r²SCAN+D3(BJ) run on Zr2NbAg [P4/mmm] finished: N(E) within ~0.2 eV of EF = 0.987 states/eV per atom, Fermi-surface average of vF = 3.530 10⁵ m/s
DFT (PBEsol) run on Mg3ZnIn2 [P4/mmm] finished: N(E) within ~0.2 eV of EF = 0.398 states/eV per atom, polycrystalline shear modulus in the Voigt-Reuss-Hill approximation = 18.84 GPa, VRH Young's modulus = 49.99 GPa, C11 = 79.23 GPa, C12 = 29.98 GPa, C13 = 35.16 GPa
TM run on Hf2TiIrO8, slab model of the (010) surface, about 10 Å thick ({110} on the underlying tetragonal axes), with S for the outermost O finished: N(E) within ~0.2 eV of EF = 0.265 states/eV per atom, spin polarization around the Fermi energy = -85.58 %, maximum site-projected spin moment = 0.535 μ_B
HSE12s run on MnRh6Al5 (010) surface [Cmmm], 18.9 Å film finished: N(E) within ~0.2 eV of EF = 0.177 states/eV per atom, spin polarization around the Fermi energy = -2.24 %, maximum site-projected spin moment = 4.391 μ_B
HSE06 hybrid DFT run on Sc6BiSe3 [P21/m], (010) surface, 7.7 Å film finished: N(E) within ~0.2 eV of EF = 0.592 states/eV per atom
r2SCAN meta-GGA run on Ni2AuInSb [P3m1] finished: N(E) within ~0.2 eV of EF = 0.383 states/eV per atom
r2SCAN meta-GGA run on Nb5Mo4Ru [P4/mmm] finished: N(E) within ~0.2 eV of EF = 0.541 states/eV per atom
mBEEF run on Ba2SnBi2 (001) surface [Immm], 5.1 Å film finished: N(E) within ~0.2 eV of EF = 0.999 states/eV per atom
mTASK run on Ag3Cu (100) surface [P4/nmm], 8.5 Å film (remark: doubtful) finished: N(E) within ~0.2 eV of EF = 0.319 states/eV per atom
HSEsol run on ZrRhAs [P-62m] finished: N(E) within ~0.2 eV of EF = 0.287 states/eV per atom
HSE06 hybrid DFT run on NbPt2 [Immm], (110) surface, 6.8 Å film finished: N(E) within ~0.2 eV of EF = 0.433 states/eV per atom
DFT (PBEsol) run on Pd5Zn4Al (110) surface [P4/mmm], 8.6 Å film (remark: doubtful) finished: N(E) within ~0.2 eV of EF = 0.303 states/eV per atom
DFT-LDA run on TiAuZn2 (110) surface [F-43m], 11.0 Å film finished: N(E) within ~0.2 eV of EF = 0.518 states/eV per atom
r²SCAN+rVV10 run on ScHfNi (001) surface [Pnma], 7.6 Å film finished: N(E) within ~0.2 eV of EF = 0.919 states/eV per atom
mBEEF run on ScHf3Pt2, slab model of the (110) surface, about 8 Å thick (on the ordered crystal's own axes) finished: N(E) within ~0.2 eV of EF = 0.880 states/eV per atom
HSE06 hybrid DFT run on Pt2AuAg8 (001) surface [C2/m], 18.3 Å film finished: N(E) within ~0.2 eV of EF = 0.240 states/eV per atom
DFT (PBEsol) run on half-Heusler HoAuPb finished: N(E) within ~0.2 eV of EF = 2.651 states/eV per atom, Fermi-surface average of vF = 0.784 10⁵ m/s, spin polarization around the Fermi energy = -86.79 %, maximum site-projected spin moment = 3.581 μ_B
DFT (PBEsol) run on ordered Hf0.2Zr0.4Ti0.4N [I4mm] finished: N(E) within ~0.2 eV of EF = 0.387 states/eV per atom, polycrystalline shear modulus in the Voigt-Reuss-Hill approximation = 171.8 GPa, VRH Young's modulus = 426.4 GPa, C11 = 501.1 GPa, C12 = 210.8 GPa, C13 = 120.4 GPa
mBEEF run on SrAuZn2Sn [I4mm] finished: N(E) within ~0.2 eV of EF = 0.356 states/eV per atom
DFT (PBEsol) run on Ni2AuCu (110) surface [P4mm], 7.7 Å film finished: N(E) within ~0.2 eV of EF = 1.251 states/eV per atom, spin polarization around the Fermi energy = -65.95 %, maximum site-projected spin moment = 0.622 μ_B
r2SCAN meta-GGA run on VRh5 (010) surface [Cmmm], 16.9 Å film finished: N(E) within ~0.2 eV of EF = 0.879 states/eV per atom
r²SCAN+D3(BJ)-ATM run on BaMo3Se3 (0001) surface [P63/m], 11.2 Å film finished: N(E) within ~0.2 eV of EF = 0.506 states/eV per atom
r2SCAN meta-GGA run on TaCo2Ni [I-4m2], (100) surface, 9.0 Å film finished: N(E) within ~0.2 eV of EF = 0.673 states/eV per atom, spin polarization around the Fermi energy = -18.91 %, maximum site-projected spin moment = 1.973 μ_B
DFT (PBEsol) run on LaPdHg (10-10) surface [P-62m], 13.4 Å film finished: N(E) within ~0.2 eV of EF = 0.777 states/eV per atom
r²SCAN+SOC run on Nb2Rh3Zn [P4/mmm] finished: N(E) within ~0.2 eV of EF = 0.773 states/eV per atom
AM05 run on Y2BiTe (11-20) surface [R-3m], 6.6 Å film finished: N(E) within ~0.2 eV of EF = 0.479 states/eV per atom
vdW-DF3-opt1 run on Y5CuTe4 (110) surface [I4/m], 20.1 Å film (remark: doubtful: the average over energy may be far from the value at the Fermi level itself, and can even change the other way) finished: N(E) within ~0.2 eV of EF = 0.502 states/eV per atom
HSE06 hybrid DFT run on Ta4NbW5 [P4/mmm] finished: N(E) within ~0.2 eV of EF = 0.622 states/eV per atom
BEEF-vdW run on HfAgZn, (11-20) film, about 9 Å thick, with In for the outermost Ag finished: N(E) within ~0.2 eV of EF = 0.555 states/eV per atom
SOGGA run on TiIn, (001) film, about 10 Å thick ({10-10} on the underlying hexagonal axes), with Cd for the outermost In finished: N(E) within ~0.2 eV of EF = 1.052 states/eV per atom, spin polarization around the Fermi energy = 9.42 %, maximum site-projected spin moment = 1.111 μ_B
DFT (PBEsol) run on BaCaGa [P4/nmm], (101) surface, 17.2 Å film finished: N(E) within ~0.2 eV of EF = 1.522 states/eV per atom
DFT (PBEsol) run on La4Cu2O (100) surface [I4/mmm], 7.4 Å film finished: N(E) within ~0.2 eV of EF = 1.400 states/eV per atom